Simulation summary

At the BEEF-vdW on rev-vdW-DF2 geometries level, an ordered monolayer of the alcohol C4H10O (R-OH → RO* + ½ H2, R = butyl) on bare Cu(111) (4.55 molecules per nm², 1 per cell) (remark: not checked against measurements) shows a reaction energy per molecule relative to the uncoated surface and gas-phase molecules (negative = favorable) of -0.15 eV and a work function of the bare surface of 4.98 eV.
At the PBEsol on HSE06 geometries level, a N vacancy defect (v_{N}) in β-Si3N4 (charge 0, spin 1/2, on the N site with 3 Si at a mean 1.73 Å, about Cs symmetry, nucleus: N with 3 Si at 1.72 to 1.75 Å, 4.59 Å from the atom with the most spin) shows an isotropic hyperfine parameter A_iso of ¹⁴N of 18.8 MHz, a ¹⁴N dipolar HFCC A_dip (A∥ = A_iso + 2A_dip) of 2.82 MHz, a quadrupolar coupling constant CQ for nitrogen-14 of -2.07 MHz and a net spin within the atom's Voronoi cell of 0.059 electrons.
At the r²SCAN+rVV10 level, wurtzite GaN with Li on 2.08% of the cation sites and Hf on 4.17% of the cation sites (stress-free, one quasi-random Ga45Hf2LiN48 cell) shows a cell volume per cation of 22.91 Å3, a c/a ratio of 1.622 and a mean u parameter of 0.3778.
According to r²SCAN + T-matrix and Boltzmann transport, B substituting for Al (B_{Al}) in wurtzite AlN (neutral, 1e20 defects/cm³, averaged over directions) (remark: this method missed its lab check) has a κL (300 K, defect mass perturbation only) of 296 W m⁻¹ K⁻¹ and a lattice thermal conductivity κL at 300 K including only the force-constant perturbation of the defect of 265 W m⁻¹ K⁻¹.
According to r²SCAN+rVV10, atomic F adsorbed on dried amorphous SiO2, with strained, exposed Si and 1.4 free OH per nm² (coverage 0.69 per nm²) (remark: this method missed its lab check; one small patch, and a learned potential made the glass; the surface is metastable, as it has a lower form) has an E_ads (negative for stable adsorption) of -3.13 eV and an adsorption energy using one-half the total energy of free F2 as the zero of -2.27 eV.
According to harmonic transition-state theory on rev-vdW-DF2, the surface reaction AlI2(ads) + NiCl2(ads) → AlClI2(ads) + NiCl(ads) on Al/Ni-terminated NiAl(110) (remark: this method missed its lab check on barriers; further bonds break past the saddle) has a lg(kf/s⁻¹) at 200 °C, site-normalised, unit coverages of 8.9, a lg(kf/s⁻¹) at 300 °C, site-normalised, unit coverages of 9.6 and a lg(kf/s⁻¹) at 400 °C, site-normalised, unit coverages of 10.0.
At the HSE06 on r²SCAN geometries level, Li interstitial in a-WO3 (charge +1, Fermi level at mid-gap, mean over cells' lowest sites) (remark: not checked against measurements; a learned potential made the glass; the glass settled further in some cells) shows an E_sol (ref. free Li atom) of -6.61 eV.
According to detailed balance with unit sticking on rev-vdW-DF2, AlHF2_ads on ruthenium (0001) (remark: this method missed its lab check on binding energies) has a log10 of the thermal desorption rate constant k_des in s⁻¹ at 200 °C of -8.3, a log10 of the thermal desorption rate constant k_des in s⁻¹ at 300 °C of -4.0 and a log10 of the thermal desorption rate constant k_des in s⁻¹ at 400 °C of -1.0.
According to RPBE//rev-vdW-DF2, loss of hydrogen to the surface, cyclo[CH2CH2CH2CH2CHCH]* → cyclo[CH2CH2CH2CHCHCH]* + H*, on Ru/Si-terminated CsCl-type RuSi(110) (remark: not checked against measurements) has a reaction energy E_rxn, non-interacting separate adsorbates of 0.55 eV.
At the HSE06+rVV10 on r²SCAN+rVV10 geometries level, one Zr atom on unsupported monolayer h-BN with a di-vacancy defect (where it lands, in a periodic sheet of 70 atoms) shows an E_HOMO − E_vac (atom side) of -3.76 eV and a LUMO energy relative to the vacuum level on the atom's side of -2.41 eV.
According to r²SCAN on HSE06 geometries, the C-Zn pair (C_{i}–Zn_{Si}) in diamond cubic Si (charge -1, spin 1/2, about C2v symmetry, nucleus: Si with 4 Si at 2.37 to 2.46 Å, 3.84 Å from the atom with the most spin, mean of 2 alike) (remark: a lower, rearranged state exists) has a net spin within the atom's Voronoi cell of 0.003 electrons.
According to r²SCAN+rVV10//rev-vdW-DF2, the dissociation step *Mo(CO)(NO) → *Mo(NO) + *CO on the (321) facet of Mo (remark: this method puts whole depositions too far uphill; a ligand is bound by another atom than usual) has a reaction energy E_rxn, non-interacting separate adsorbates of 0.46 eV.
At the r²SCAN level, a Zn atom (bonded to 6 O at 2.04 to 2.25 Å) in a-InGaZnO (In:Ga:Zn = 1:1:2) (defect-free, quenched sample 3) (remark: such values missed their lab check; a learned potential made the glass) shows a ⁶⁷Zn quadrupole coupling C_Q (eQV_zz/h) of 8.6 MHz and a quadrupolar asymmetry parameter ηQ of 0.65.
At the B2GP-PLYP-D3(BJ)//ωB97X-D3(BJ) level, gaseous WSF⁻ (triplet, anion of: fluorosulfidotungsten) (remark: the singlet is spin-contaminated, so the true gap is probably about twice this; a ground state's spin is unsure) shows an electronic energy of the singlet state with respect to the triplet state of 0.29 eV.
At the ωB97M-V//ωB97X-D3(BJ) level, the gas-phase dissociative electron attachment e⁻ + B(vinyl)2 → B(vinyl) + C2H3⁻ (remark: not checked against measurements) shows a minimum energy thermochemically required for the reaction at 0 K of 3.33 eV.
At the r²SCAN level, an In atom (bonded to 5 O at 1.98 to 2.32 Å) in amorphous InGaZnO4 cooled from the melt at 3 K/ps (defect-free, quenched sample 3) (remark: such values missed their lab check, which had only other elements; a learned potential made the glass) shows a QCC C_Q for In-115 of -270 MHz and a quadrupolar asymmetry parameter ηQ of 0.86.